Within r2SCAN+rVV10, a gain peak (mostly the symmetric C-H stretch of CH3 bonded to Ge) in the infrared difference spectrum (after less before, reacting groups only, field normal to the surface, 20 cm-1 line width) of the step SiH3CH3(g) → SiH3* + CH3* (at the two atoms of one dimer (bare Ge and bare Ge)) on (001) face of silicon (2×1 structure, rest of the surface covered with H) (slab model with a cell area of 2.4 nm²) (remark: not checked against measurements; this method's intensities are noisy on Si and Ge, and weak ones by twofold or more; the product may have lower forms) is found to have a per-cell gain in infrared absorption intensity, given as that of one equally tall line of 2.4 km/mol.
Within r2SCAN+rVV10, a gain peak (mostly the antisymmetric Si-O stretch of O bonded to two Si) in the infrared difference spectrum (after less before, reacting groups only, field normal to the surface, 20 cm-1 line width) of the step O-H* + SiMe3Cl → O-SiMe2Cl* + CH4 on α-cristobalite SiO2(101) slab bearing 4.9 single silanols (≡Si-OH) per square nanometer of surface (slab model with a cell area of 1.6 nm²) (remark: not checked against measurements; the product may have lower forms) is found to have a per-cell gain in infrared absorption intensity, given as that of one equally tall line of 330 km/mol.